Nb2Ru5Ge (Pbam) / r²SCAN / ħω_p: 3.42 eV / vF,rms: 3.14 ×10⁵ m/s / ρλ: 14.4 ×10⁻¹⁶ Ω m² / plasma frequency along the direction where it is lowest: 2.65 eV / max. plasma freq.: 4.01 eV / ρ0λ along the best axis: 9.68 ×10⁻¹⁶ Ω m²
Zr6Pt2P (P-62m) / r²SCAN / ħω_p: 2.13 eV / vF,rms: 2.14 ×10⁵ m/s / ρλ: 26.3 ×10⁻¹⁶ Ω m² / plasma frequency along the direction where it is lowest: 1.67 eV / max. plasma freq.: 2.83 eV / ρ0λ along the best axis: 16.3 ×10⁻¹⁶ Ω m²
Zr3NbV8 (R3m) / r²SCAN / ħω_p: 2.63 eV / vF,rms: 1.67 ×10⁵ m/s / ρλ: 13.4 ×10⁻¹⁶ Ω m² / plasma frequency along the direction where it is lowest: 2.17 eV / max. plasma freq.: 2.84 eV / ρ0λ along the best axis: 11.9 ×10⁻¹⁶ Ω m²
Pt5Cu4Ga (P4/mmm) / r²SCAN / ħω_p: 6.32 eV / vF,rms: 6.76 ×10⁵ m/s / ρλ: 9.16 ×10⁻¹⁶ Ω m² / plasma frequency along the direction where it is lowest: 5.72 eV / max. plasma freq.: 6.60 eV / ρ0λ along the best axis: 7.96 ×10⁻¹⁶ Ω m²
Ca2Ni2Zn3 (C2/m) / r²SCAN / ħω_p: 4.39 eV / vF,rms: 5.08 ×10⁵ m/s / ρλ: 13.9 ×10⁻¹⁶ Ω m² / plasma frequency along the direction where it is lowest: 3.15 eV / max. plasma freq.: 4.91 eV / ρ0λ along the best axis: 11.4 ×10⁻¹⁶ Ω m²
Mg2RhAl (P4mm) / r²SCAN / ħω_p: 4.80 eV / vF,rms: 6.60 ×10⁵ m/s / ρλ: 15.4 ×10⁻¹⁶ Ω m² / plasma frequency along the direction where it is lowest: 4.52 eV / max. plasma freq.: 5.31 eV / ρ0λ along the best axis: 12.6 ×10⁻¹⁶ Ω m²
GaHf4S8 (R-3m) / r²SCAN / ħω_p: 2.16 eV / vF,rms: 3.66 ×10⁵ m/s / ρλ: 40.0 ×10⁻¹⁶ Ω m² / plasma frequency along the direction where it is lowest: 0.44 eV / max. plasma freq.: 2.63 eV / ρ0λ along the best axis: 27.1 ×10⁻¹⁶ Ω m²
Mg2CrH6 (Fm-3m) / r²SCAN / ħω_p: 3.30 eV / vF,rms: 4.28 ×10⁵ m/s / ρλ: 21.1 ×10⁻¹⁶ Ω m² / spin polarization of the current: -100 %